Calculated properties

We ran LC-ωPBE-D3(BJ)/SMD//B3LYP-D4 on the Ge-Si bond-breaking step in wet etching of SiGe (modeled by the GeH(SiH3)(OH)-SiH3 cluster) by liquid water (3 further explicit waters, in pure water, a second alternative to the lowest path found, direct path with no adduct) (remark: this method missed its lab check; ωB97M-V's barriers for Ge and SiGe are far above those from measured etch rates) and found that its overall free-energy barrier ΔG‡ (25 °C, largest climb from the reactants or any earlier minimum) is 179.2 kJ mol⁻¹.
When Hf(MeCp)2Me(OMe) adsorbed on Si(100)-(2×1), with one OH and one H on each dimer, and every OH on the same side of the row (molecular adsorbate, areal density 0.42 nm⁻²) is calculated with HSE06-D3//r²SCAN+rVV10 (remark: not checked against measurements), the binding energy to the surface (negative if bound) is -1.00 eV.
We ran DFT (PBEsol) on rutile TiO2 with 2 Al_Ti and 1 V_O per 16-f.u. cell ((100) layer lattice-matched by strain to RuO2, lowest in energy of the arrangements tried, space group P1, parent rutile cell axes, single domain under constant strain at 0 K) (remark: the same calculation in r2SCAN+rVV10 missed its lab check; the rutile cell can't hold a distortion that may lower it; the cell is polar, so this may be a frozen ferroelectric's response; r2SCAN+rVV10 missed a lab check of how strain shifts anatase's soft mode; undoped rutile TiO2 comes out much too soft) and found that its through-thickness polarization induced by a 1 MV/cm field (polarity with the stronger response) is 6.49 μC/cm² and its stored energy density U (E = 1 MV/cm, out of plane, softer polarity) is 3.20 J/cm³.
When Nb replacing C (Nb_C) in 4H-carborundum in P63mc, No. 186 (4H, C(k) site, charge state +2, 1 unpaired electron, off-center Nb, free-carrier scattering neglected, defect concentration 1×10²⁰ cm⁻³, directionally averaged) is calculated with r²SCAN + T-matrix and Boltzmann transport (remark: this method missed its lab check on dopants that give free carriers; the defect's scattering is probably a little low; leaves out scattering by the defect's spin or reorientation), the phonon thermal conductivity at 300 K with defect-induced force-constant changes but no mass difference is 210 W/m-K.
When wurtzite Al0.75Sc0.25N with Hf on 12.5% of the cation sites and compensating vacancies on 4.17% of the cation sites (stress-free, one quasi-random Al28Sc12Hf6N48 cell, uniform polarization reversal through the layered hexagonal structure) is calculated with r2SCAN meta-GGA (remark: not checked against measurements), the ferroelectric switching energy barrier is 76.4 meV per formula unit, the energy difference between the reversed and initial states at fixed dopant positions is 24.5 meV per formula unit and the spontaneous polarisation along c, taken as half the switched charge is 91.4 μC/cm².
We ran ωB97M-V//r²SCAN+rVV10 on the reaction aniline → NHPh* + H* (by N-H scission) on hydroxylated monoclinic ZrO2(-111), with 4.5 bridging OH per nm² (1.33 nm² cell) (remark: r2SCAN+rVV10 missed its lab check on barriers) and found that its transition-state energy referenced to the reactants at infinite separation is -0.70 eV.
We ran RPBE + dilute-defect thermodynamics on antisite Zr on the Al sublattice (Zr_Al) in orthorhombic AlZr in Cmcm, No. 63 (remark: not checked against measurements) and found that its apparent defect formation energy at 300 °C, stoichiometric composition is 1.21 eV, its E_f^eff (300 °C, 0.2 at.% excess Al) is 2.42 eV and its E_f^eff (300 °C, 0.2 at.% excess Zr) is 0.00 eV.
When oxygen atom transfer from the adsorbed CH(O)CHCHCHCH ring to the Rh(111) surface to leave adsorbed Cp is calculated with rev-vdW-DF2 (remark: not checked against measurements), the ΔE_r (each adsorbed species calculated separately) is -0.99 eV.
When gaseous InH(NMe2)2 (name: bis(dimethylamido)hydridoindium) is calculated with ωB97M-V without VV10//ωB97X-D3(BJ) (remark: not checked against measurements), the average static electronic dipole polarizability is 16.4 Å³.
When the reaction ethanedithiol → C2H5S2* + H* (by S-H scission, on the surface's metal atoms; ethanedithiol = 1,2-ethanedithiol) on bare (100) face of TiN (supercell area 1.16 nm², p_gas = 10 Pa) is calculated with transition-state theory on rev-vdW-DF2//r²SCAN+rVV10 (remark: this method missed its lab check on sticking probabilities; a structure isn't fully relaxed; with estimated vibrations), the log10 of the backward rate constant (s⁻¹) at 250 °C is 5.4 and the log10 of the probability of reaction per gas-surface collision at 250 °C is -0.6.
We ran one-shot HSE06 on r²SCAN+rVV10 orbitals and geometries on an unsupported (111) nanosheet comprising 5 cationic layers of m-Hf0.5Zr0.5O2 (P21/c) (Hf and Zr on alternating planes, each surface covered with 1 H2O per 49 Å² cell) (remark: not checked against measurements; sensitive to the arrangement of H) and found that its IE shift vs. bare film (from bulk E_v, avg. of both faces) is -0.19 eV.
When the reaction Si2* → 2 Si* on Si-terminated tetragonal WSi2(112) is calculated with harmonic transition-state theory on RPBE//rev-vdW-DF2 (remark: the saddle has no imaginary mode on a rigid slab; the surface itself rearranges), the log10 k_b (s⁻¹ per site, unit coverages) at 300 °C is 11.6.
We ran ωB97M-V//ωB97X-D3(BJ) on ZrCl3(NH2)(g) dissociating to ZrCl3(g) and NH2(g) (remark: not checked against measurements) and found that its bond dissociation energy D_0 is 4.23 eV.
We ran PBE0-D3(BJ)//ωB97X-D3(BJ) on the Zr(OH)3 + F⁻ channel of DEA to gaseous ZrF(OH)3 (remark: not checked against measurements) and found that its thermodynamic threshold energy at 0 K is 3.32 eV.
When an O atom (bonded to 1 In and 2 Ga; 3.10 Å from the defect) at an O vacancy (charge 0; the missing O was bonded to 3 Ga; nearest metals Ga at 1.6 Å, Ga at 1.7 Å, Ga at 2.4 Å, Ga at 2.8 Å and Ga at 3.2 Å) in amorphous In-Ga-Zn-O (In:Ga:Zn = 1:4:1) is calculated with r2SCAN meta-GGA (remark: not checked against measurements; a learned potential made the glass; with the core hole its sign may differ), the initial-state O 1s core-level binding energy shift relative to the O average in the defect-free film is 0.14 eV and the defect-induced initial-state shift in the O 1s binding energy of the same atom is -0.16 eV.
When P21/c Hf0.5Zr0.5O2 with 6.25% of the cations replaced by Ga and 6.25% by Ta (fully relaxed, single Hf14Zr14Ga2Ta2O64 SQS) is calculated with HSE06 hybrid DFT (remark: not checked against measurements), the smallest of the three pseudocubic lattice parameters is 5.114 Å, the pseudocubic lattice parameter b_pc, with a_pc ≤ b_pc ≤ c_pc is 5.143 Å and the largest pseudocubic lattice parameter is 5.315 Å.
We ran B2GP-PLYP-D3(BJ)//ωB97X-D3(BJ) on MnBr(CO)2(g) dissociating to MnBr(CO)(g) and CO(g) (remark: not checked against measurements; spin-contaminated) and found that its bond dissociation energy D_0 is 0.71 eV.
We ran r2SCAN meta-GGA on an O atom (bonded to 5 Zn; 2.83 Å from the defect) at an O vacancy holding one H (charge -1; as H on metal; the missing O was bonded to 1 In and 3 Zn; nearest metals Zn at 1.9 Å, Zn at 2.0 Å, Zn at 2.1 Å, In at 2.1 Å and Zn at 3.0 Å) in non-crystalline In-Zn oxide of metal composition In:Zn = 1:3 (remark: such values missed their lab check; a learned potential made the glass; it may ionize in a larger cell; metals trap two of the electrons, and in HSE06 such forms are almost never as stable as charge +1) and found that its ¹⁷O C_Q is -3.09 MHz and its electric-field-gradient (EFG) asymmetry η is 0.89.
We ran PBE0-D3(BJ)/SMD//B3LYP-D4 on Si–Si scission by F⁻(aq) at SiH2-Si in a Si(100) cluster model (edge site, H-terminated Si10 cage) (3 additional explicit water molecules, 1 M etchant, direct pathway without adduct formation) (remark: this method missed its lab check) and found that its relative Gibbs energy of the pre-reactive complex (25 °C, separated reactants as zero) is 33.1 kJ mol⁻¹, its Gibbs free energy of the first transition state (Si-F bond formation and Si-Si bond cleavage) relative to the separated reactants at 25 °C is 97.1 kJ mol⁻¹, its Gibbs free energy change from the separated reactants to the bond-cleaved intermediate bearing a new group on the central atom at 25 °C is 79.7 kJ mol⁻¹, its ΔG_TS2 (Si-O bond forming + H transfer, T = 25 °C, relative to the free reactants) is 104.0 kJ mol⁻¹ and its Gibbs free energy of the product complex relative to the separated reactants at 25 °C is 7.9 kJ mol⁻¹.
When an isolated pair of neutral Be and La atoms (lowest electronic state found, relative to the separate atoms) is calculated with scalar-relativistic Hartree-Fock (remark: not checked against measurements), the interaction energy at a separation of 1.5 Å is 9.156 eV, the interaction energy at a separation of 1.6 Å is 6.657 eV, the interaction energy at a separation of 1.8 Å is 3.321 eV, the interaction energy at a separation of 2 Å is 1.554 eV, the interaction energy at a separation of 2.2 Å is 0.568 eV and the interaction energy at a separation of 2.4 Å is -0.017 eV.
We ran RPBE ΔSCF on r²SCAN+rVV10 geometries on a surface Mo atom (bonded to O and 10 Mo, and to C of the adsorbate; 1.0 Å below the adsorbate-free surface's top heavy atom; one of 2 alike) beside reacted Mo(CO)6 (split into C5MoO5 (on Mo and O) and CO (on Mo)) on Mo(110)-(2×1)-O (θ = 1/2, 3-fold hollow sites) (coverage 0.89 × 10¹⁴ cm⁻²) (remark: its lab check passed, but had no case like this; other products may be lower) and found that its Mo 3d5/2 binding energy (referenced to the Fermi level, calibrated to one measured line) is 228.02 eV and its E_B(Mo 3d5/2) − E_B(substrate Mo 3d5/2) is 0.12 eV.
When tetragonal germanium oxide is calculated with r2SCAN meta-GGA, the oxygen–germanium distance for the 2 closest germanium neighbors is 1.89 Å, the force constant k of the O–Ge stretch (2 nearest Ge atoms) is 8.7 eV/Å², the O–Ge distance (3rd nearest Ge atom) is 1.91 Å and the k_stretch(O–Ge) for the 3rd nearest Ge is 6.1 eV/Å².
We ran r2SCAN meta-GGA on tetragonal (P42/nmc) ZrO2 with Sr on 6.25% of the cation sites and compensating vacancies on 3.12% of the O sites (clamped to the polar phase's (001) plane at -2% biaxial strain, in its own lowest orientation, one quasi-random Zr30Sr2O62 cell) (remark: not checked against measurements) and found that its direction-averaged optical permittivity is 4.97.
We ran r²SCAN+rVV10//rev-vdW-DF2 on NH3 surface species on a CoSi2(111) slab with silicon termination (remark: the same calculation in rev-vdW-DF2 missed its lab check on binding energies) and found that its harmonic ΔG_ads at 200 °C, 10 Pa is 0.07 eV, its harmonic ΔG_ads at 300 °C, 10 Pa is 0.29 eV and its harmonic ΔG_ads at 400 °C, 10 Pa is 0.50 eV.
When missing O atom near the interface of amorphous HfO2 with amorphous InGa3Zn2O8 (distance to interface 2 = 4.0 Å, in a-InGa3Zn2O8, nearest neighbors 1 × Ga, 3 × In) is calculated with HISS (remark: one site in one model; the glass itself may hold the carrier; includes a wider rearrangement of the stack; not converged with the cell's size; a lower structure may be missing; the same calculation in HSE06 missed its lab check), the ε(+2/0) − E_VBM, a-InGa3Zn2O8 is 3.57 eV.
We ran ωB97M-V//ωB97X-D3(BJ) on gaseous HCOF (name: formyl fluoride) (remark: not checked against measurements; the ion is at best metastable) and found that its adiabatic EA is -0.61 eV and its anion VDE is 0.74 eV.
We ran r²SCAN with spin–orbit coupling on B2 CdY (r2SCAN-relaxed structure) and found that its Fermi velocity averaged over the Fermi surface is 4.98 ×10⁵ m/s.
We ran DFT-LDA on Ba-substituted polar orthorhombic ZrO2 with Ba on 3.12% of cation sites and 1.56% of the O sites vacant to compensate it (film constrained in plane to the (001) net of the polar phase, biaxially strained by +1%, own lowest-energy orientation, alloy modeled by one Zr31BaO63 SQS) (remark: not checked against measurements) and found that its energy difference from the polar Pca2_1 film, E − E_film(Pca2_1) is -5.3 meV per formula unit.
We ran DFT (PBEsol) on the band of the Si-O stretch of O bonded to Hf and Si (mixed with the motion of the slab's own bonds; one mode per cell) at the reacting site after the step HfCl4 → HfCl3* + Cl* on bare α-quartz SiO2(0001), closed by siloxane bridges (in-plane cell area of 1.4 nm²) (remark: not checked against measurements; the product may have lower forms; rough, from few k-points) and found that its IR intensity per cell summed over both in-plane directions is 180 km/mol.
We ran PBE0-D3(BJ) on r²SCAN+rVV10 geometries on one Kr atom in a-SiOCN (11 at.% H, Si40O40N18C10H14 supercell) (most favorable site in one cell, center to nearest glass atom 2.87 Å before insertion, shortest contact after insertion 2.81 Å for Kr–H) (remark: not checked against measurements; the glass is a bond-switching model) and found that its binding energy of the dissolved species in the host (free gas as zero, negative if bound) is -0.37 eV.
We ran LAK on r²SCAN geometries on an O atom (bonded to 1 Ga and 3 Zn; 3.98 Å from the defect) at interstitial H (charge -1; as a hydroxyl; nearest metals Ga at 2.4 Å, Ga at 2.5 Å, Zn at 2.5 Å, Ga at 2.7 Å and Ga at 2.9 Å) in non-crystalline Ga-Zn oxide of metal composition Ga:Zn = 1:1 (remark: such values missed their lab check; a learned potential made the glass; metals trap two of the electrons, and in HSE06 such forms are almost never as stable as charge +1; includes a lasting rearrangement of the glass) and found that its ¹⁷O C_Q is 2.10 MHz.
When an O atom (bonded to 2 Ga and 1 Zn; 2.60 Å from the defect) at an O vacancy holding one H (charge -1; as H on metal; the missing O was bonded to 3 Ga; nearest metals Ga at 1.5 Å, Ga at 1.7 Å, Ga at 2.1 Å, Ga at 3.2 Å and Ga at 3.4 Å) in non-crystalline Ga-Zn oxide of metal composition Ga:Zn = 5:1 is calculated with LAK on r²SCAN geometries (remark: such values missed their lab check; a learned potential made the glass; metals trap two of the electrons, and in HSE06 such forms are almost never as stable as charge +1), the ¹⁷O C_Q is 5.05 MHz.